NbW2MoS8 [P3m1], In substituting for W (site 1 of 2), 1 in 6 by PBE+D3(BJ) => lattice parameter a 3.229 Å, unit-cell parameter c 23.95 Å, mean dopant-site bond length (CN = 6) 2.608 Å, volume change per atom 2.195 %
Ge3 Si4 Sn1 [#25], neutral vacant Si site (site 3 of 4), 32-atom supercell, referenced to the pure elements by PET-MAD-S 1.6 (machine-learned potential) => defect formation enthalpy ΔHf 3.2 eV
Ga2AlPAs2 [I-4m2], (100) surface, 5.9 Å film by HSE06@PBE => E_vac − E_VBM 5.6 eV
Al2 As1 P1 [#156], (11-20)-oriented surface, slab thickness = 6.0 Å by DFT (PBE) => surface energy σ 0.8 J/m2
C1 Cs1 N1 S1, thin film exposing the (100) face, approximately 8 Å thick by DFT (PBE) => CBM depth below vacuum 1.4 eV
Sb1 Te2 [#164] by DFT (PBEsol) => lattice parameter a 4.383 Å, unit-cell parameter c 5.543 Å
Mg1 O4 Zn3 [#38], Cu on the Zn site (site 1 of 2), 1/12 substitution by DFT (PBE) => lattice parameter a 3.284 Å, b lattice parameter 6.566 Å, unit-cell parameter c 9.131 Å, mean dopant-site bond length (CN = 4) 2.010 Å, volume change per atom -0.181 %
Al1 As2 Ga2 Sb1 [#8] by DFT (PBE) => formation enthalpy -0.3 eV atom⁻¹
Sb2 Sn1 Te4 [#166], freestanding sheet, number of layers: 2 by HSE03 => calculated bandgap 0.5 eV
Ge1 N8 Si5 [#6], C on the N site (site 8 of 8), dopant: C, 6.25% by DFT (PBE) => calculated largest energy gap near the Fermi level 2.840 eV, calculated energy separation between the highest filled and lowest empty states 0.506 eV
spinel cadmium indium oxide [#227], neutral Cd antisite on the In site, supercell of 28 atoms by DFT (PBEsol) => net spin magnetisation per cell 0.998 μ_B, maximum local spin moment 0.115 μ_B
K2 O3 Zn2 [#14] by DFT (PBE) (remark: doubtful: it includes the strain energy of another functional's geometry) => formation enthalpy -1.3 eV atom⁻¹
Pt2 S1 Se1 Te2 [#156], (11-20)-oriented surface, slab thickness = 5.8 Å by DFT (PBEsol) (remark: doubtful) => density of electronic states g(E) within roughly 0.2 eV on either side of the Fermi level 0.313 states/eV per atom
gamma-TiCu [#129], (110)-oriented surface, slab thickness = 4.4 Å by DFT (LDA) (remark: doubtful: it includes the strain energy of another functional's geometry) => surface energy σ 2.1 J/m2
HfZrSi2O8 [I-4m2] by MACE-MPA-0+D3(BJ) (machine-learned potential) => formation enthalpy -3.4 eV atom⁻¹
InGaTe2 [R-3m], (11-20) surface, 6.4 Å film by DFT (r2SCAN) => surface energy σ 0.3 J/m2